Simulation summary

According to r²SCAN on HSE06 geometries, a Sn–Pt defect pair (SnSi–PtSi) in diamond cubic silicon (charge -1, spin 1/2, about C1 symmetry, nucleus: Si with 4 Si at 2.36 Å, 5.9 Å from the atom with the most spin, mean of 2 alike) (remark: sensitive to the k-mesh; rough, as it's sensitive to the k-mesh; the isotropic part lacks core polarization) has an isotropic ²⁹Si hyperfine parameter A_iso of -35.9 MHz and an anisotropic part b of the silicon-29 hyperfine interaction (where A∥ = a + 2b) of -3.93 MHz. According to PBEsol on HSE06 geometries, a B–Al defect pair (BC–AlSi) in 3C-silicon carbide (F-43m) (3C polytype, charge -1, spin 1/2, about C3v symmetry, nucleus: Si with 4 C at 1.86 to 1.90 Å, 4.89 Å from the atom with the most spin, mean of 3 alike) (remark: the isotropic part lacks core polarization) has an isotropic ²⁹Si hyperfine parameter A_iso of -6.55 MHz and an anisotropic part b of the silicon-29 hyperfine interaction (where A∥ = a + 2b) of -1.51 MHz.